Computed values

[hybrid DFT (HSE06)] HgIn2PbCl4 [C2/m, monoclinic], (010) surface, slab thickness = 4.3 Å: calculated band gap = 3.6 eV
[vdW-DF-C09] MgPb2I6 [C2/m, monoclinic], two-dimensional crystal, 3-layer stack: calculated band gap = 2.5 eV
[DFT (r2SCAN)] K2MgZrSe4 [P2/m]: calculated band gap = 1.2 eV
[HISS] MnSn [P6/mmm, hexagonal]: calculated band gap = 0.0 eV
[hybrid DFT (HSE06)] GaAlS2Se [Cm, monoclinic], (010) surface, slab thickness = 7.5 Å: calculated band gap = 3.1 eV
[HSE03] K2PdH3Cl [Amm2, orthorhombic]: calculated band gap = 3.4 eV
[HSEsol] Sc2TaNbGe2 [P-4m2, tetragonal], (001) surface, slab thickness = 7.4 Å: calculated band gap = 0.0 eV
[hybrid DFT (HSE06)] Fe2Co3Si3 [Amm2]: calculated band gap = 0.0 eV
[PBEsol+DMFT] Co2Pt2Cu3 [C2/m], (100) surface, 10.2 Å film: calculated band gap = 0.0 eV
[HSE12s] Zr3NbS8 [R-3m, rhombohedral], two-dimensional crystal, 2-layer stack: calculated band gap = 0.0 eV
[HSEsol] Nb2Pt2Ag5Pd3 [Cm, monoclinic]: calculated band gap = 0.0 eV
[hybrid DFT (HSE06)] NiCu4Al5 [P4/mmm, tetragonal], (101) surface, slab thickness = 8.7 Å: calculated band gap = 0.0 eV
[hybrid DFT (HSE06)] Sr2AuN [P21/m], (110) surface, 8.9 Å film: calculated band gap = 0.4 eV
[hybrid DFT (HSE06)] MgYHgTl [F-43m, cubic], (110) surface, slab thickness = 7.6 Å: calculated band gap = 0.0 eV
[r2SCAN+rVV10] PtGaSi [P4/nmm, tetragonal], (100) surface, slab thickness = 10.3 Å: calculated band gap = 0.0 eV
[DFT (r2SCAN)] V3C [Pnma, orthorhombic], (010) surface, slab thickness = 6.5 Å: calculated band gap = 0.0 eV
[hybrid DFT (HSE06)] CrAl12, (001) film, about 8 Å thick, with Ga for the outermost Al: calculated band gap = 0.0 eV
[DFT-PBEsol] ScCuAgAl3 [P63/mmc, hexagonal]: calculated band gap = 0.0 eV
[DFT-PBEsol] BaCaLa [P4/nmm, tetragonal]: calculated band gap = 0.0 eV
[HISS] TaCo6Ge6 [P6/mmm, hexagonal]: calculated band gap = 0.0 eV
[r2SCAN+rVV10] FeAl6Ge2 [P-62m, hexagonal], (10-10) surface, slab thickness = 11.7 Å: calculated band gap = 0.0 eV
[vdW-DF2] Mg2Au4CuSn [R-3m, rhombohedral], (10-10) surface, slab thickness = 6.6 Å: calculated band gap = 0.0 eV
[HISS] Pt7Pd2 [P-31m], (0001) surface, 20.3 Å film: calculated band gap = 0.0 eV
[DFT (LDA)] ordered Si1.5Ge0.5C [Cm, monoclinic], (010) surface, slab thickness = 9.3 Å: calculated band gap = 0.0 eV
[hybrid DFT (HSE06)] CuGePS [R3m, rhombohedral], (11-20) surface, slab thickness = 9.3 Å: calculated band gap = 0.9 eV
[HSE12s] RuAl8 [I4/mmm, tetragonal], (101) surface, slab thickness = 14.2 Å: calculated band gap = 0.0 eV
[MS-PBEl] BaPd2AsBi [Fmmm, orthorhombic]: calculated band gap = 0.0 eV
[DFT (r2SCAN)] RbLi2InCl6 [R-3, rhombohedral], (11-20) surface, slab thickness = 6.4 Å: calculated band gap = 3.9 eV
[DFT-PBEsol] PdAu2Sn6, (100) slab, ~10 Å thick, indexed on the ordered crystal's axes, outermost Sn replaced by Pb: calculated band gap = 0.0 eV
[hybrid DFT (HSE06)] Y3Sc2 [R-3m], (11-20) surface, 6.8 Å film: calculated band gap = 0.0 eV
[r2SCAN+SOC] CoNi5 [P4/mmm, tetragonal]: calculated band gap = 0.0 eV
[optPBE-vdW] Sc2Ni2Zn, (010) slab, ~8 Å thick, indexed on the ordered crystal's axes, outermost Ni replaced by Co: calculated band gap = 0.0 eV